DFT results

gas-phase protolysis Pt(CH3)2CpI + HI → Pt(CH3)CpI2 + CH4; ωB97X-D3(BJ); Pt-I distance (new bond, first product) 2.58 Å; MBO of the newly formed Pt–I bond in product 1 0.84; Hirshfeld charge q(Pt) in the first product 0.41 e; r(H–C) for the bond formed in the second product 1.10 Å; Mayer bond order between the newly bonded H and C atoms in the second product 1.00
tin silicate model compound SiF₃-OSn(OH)₃ undergoing Si–O cleavage by H₃PO₄ in aqueous medium, 3 additional explicit water molecules, 1 M etchant, associative mechanism; r2SCAN-D4/SMD//B3LYP-D4 (remark: this method missed its lab check; includes the metal's uptake of water; the metal may hold too few waters; forms with a further bridge, which can be much lower, were left out); Gibbs energy of the third reaction intermediate (adduct) minus the summed Gibbs energies of the individual reactants at 25 °C -51.8 kJ mol⁻¹; ΔG for forming the fourth intermediate, an adduct, from the isolated reactants at 25 °C -47.4 kJ mol⁻¹; G_rel of the 5th TS (Si-O bond scission, T = 25 °C, referenced to separated reactants) -23.3 kJ mol⁻¹; relative Gibbs energy of the post-reaction complex (25 °C, separated reactants as zero) -46.8 kJ mol⁻¹
charge-compensated Lu-doped tetragonal HfO₂ (P42/nmc) with Lu on 6.25% of cation sites and vacancies on 1.56% of O sites, coherent with the (111) plane of the polar phase at +2% biaxial strain, in its own most stable orientation, one SQS supercell (Hf₃₀Lu₂O₆₃); PBEsol (remark: not checked against measurements; the tetragonal cell is distorted, and is tetragonal only on average); shortest pseudocubic lattice parameter 5.084 Å; pseudocubic lattice parameter b_pc, with a_pc ≤ b_pc ≤ c_pc 5.098 Å; longest pseudocubic axis 5.191 Å
the gas-phase dissociation Ni(OH)(dmap)⁻ → Ni(OH) + dmap⁻, dmap: 1-dimethylamino-2-propoxo; ωB97M-V//ωB97X-D3(BJ) (remark: not checked against measurements); ΔE_diss(0 K) 3.23 eV
hydrolytic Si–O bond cleavage in the aluminum silicate cluster SiF₃-OAl(OH)₂(H₂O) with aqueous H₃O⁺ as the acid, 3 additional explicit water molecules, 1 M etchant, associative mechanism; ωB97M-V/C-PCM//B3LYP-D4 (remark: this method missed its lab check; includes the metal's uptake of water; the metal may hold too few waters; forms with a further bridge, which can be much lower, were left out); relative Gibbs energy of the post-reaction complex (25 °C, separated reactants as zero) -1.1 kJ mol⁻¹
amorphous indium zinc oxide with an atomic In:Zn ratio of 2:1, O atom (of those within 4 Å) whose 1s level changes most at an O vacancy (charge +2); HSE06 ΔSCF on r2SCAN geometries (remark: not checked against measurements; a learned potential made the glass; without the cell's charged background, about 0.2 eV higher per unit of positive charge; some sites aren't minima in HSE06; some sites include a lasting rearrangement of the glass); ΔE_B(O 1s) averaged over the 9 sites with a first coordination shell of 3 In and 1 Zn, measured from the mean O value in the film without defects 0.34 eV; mean O 1s core-level binding-energy shift over the 12 sites bonded to 4 In (relative to the O mean in the defect-free film) 0.39 eV
the product complex of the gas-phase reaction Ru(cyclo[CHCHCHCHN])(EtCp) + Si(NH2)4 → Ru(cyclo[CHCHCHCHN])(NHSi(NH2)3) + EtCpH, singlet; second reactant: a molecular model of an amino group; surface modeled: silicon nitride; EtCpH: 1-ethylcyclopentadiene; ωB97X-D3(BJ); d(H–C) for the bond formed by the reaction 1.10 Å; Mayer bond index of the H-C bond that the reaction creates 0.89
InP (F-43m) with a substitutional nitrogen concentration of 1.2×10²¹ cm⁻³ (6.25% of the phosphorus sublattice), uncharged dopants in a regular array, lattice held at its r2SCAN+rVV10 size and shape before doping, -43m symmetry at the dopant; r2SCAN (remark: not checked against measurements); average distance from N to its nearest neighbors 2.252 Å; distance of N from the ideal lattice position 0.00 Å; average first-nearest-neighbor (1NN) distance at the host site prior to substitution 2.549 Å